Q: What does HSE03 give for orthorhombic AgGaSTe (space group I2$_1$2$_1$2$_1$, orthorhombic) (at the lattice parameters of AgInTeS)?
A: The calculated direct gap E$_g$,dir is 0.954 eV.

Q: What does CAM-B3LYP give for rhombohedral Al$_2$As$_2$Ca (space group R$\bar{3}$m, rhombohedral) ([1$\bar{1}$00]–[11$\bar{2}$0] shear strain: +5.4%)?
A: The calculated electronic band gap is 3.2 eV.

Q: What does r²SCAN give for trigonal Fe$_2$NbSe$_9$Sr$_3$ (space group P$\bar{3}$m1, trigonal) (remark: doubtful)?
A: The enthalpy of formation is -1.0 eV/atom.

Q: What does LDA give for TlInSe (space group C2/m) (+1% biaxial strain in the (001) plane)?
A: The V/N is 28 Å3/atom.

Task: estimate the HISS result for AlGaP2Te4Se4 (space group P1) (+1% uniaxial strain along [100], other dimensions held).
Answer: effective mass of electrons 0.59 m₀

Q: What does rVV10 give for Cu2MnGeS4 (space group I-42m) (-1% biaxial strain in the (001) plane)?
A: The magnetic moment per atom is 0.6 μ_B/atom.

Task: estimate the PBEsol result for trigonal AsGa$_6$P$_2$Sb$_3$ (space group P3m1, trigonal).
Answer: reflectance at 589 nm 42.35 %, refractive index n (λ = 589 nm) 4.580, extinction coefficient k at 589 nm 0.800, refractive index n (λ = 193 nm) 0.923 and extinction coefficient k at 193 nm 2.462

Task: estimate the PET-OMat-S (machine-learned potential) result for ZrHf2S (space group Cmcm) (remark: without LO-TO splitting).
Answer: maximum zone-center phonon frequency (no LO-TO splitting) 290 cm-1

Q: What does mBEEF give for tetragonal AlMg$_2$Pd (space group P4/mmm, tetragonal) ([100] axis strained by -3.6%, remaining dimensions unchanged)?
A: The calculated electronic band gap is 0.0 eV.

Task: estimate the MACE-MPA-0 (machine-learned potential) result for trigonal Al$_2$BCNb$_4$ (space group P312, trigonal).
Answer: shear modulus (VRH average) 82.06 GPa, Hill Young's modulus E$_H$ 208.0 GPa, C11 251.2 GPa, C12 115.9 GPa, C13 93.33 GPa and C33 237.9 GPa

Q: What does HSE12s give for tetragonal CoPtSi$_2$Sr$_2$ (space group P$\bar{4}$m2, tetragonal)?
A: The DOS near E$_F$ (about ±0.2 eV) is 0.261 states/eV per atom.

Q: What does MACE-MPA-0 (machine-learned potential) give for monoclinic Mn$_3$Pd$_5$ (space group P2/m, monoclinic)?
A: The V/N is 15 Å3/atom.